Calculated properties

Task: estimate the r²SCAN+rVV10 result for the Al_Fe defect in full-Heusler FeCo₂Ga (substituted fraction x = 1/8).
Answer: substitutional energy -0.07 eV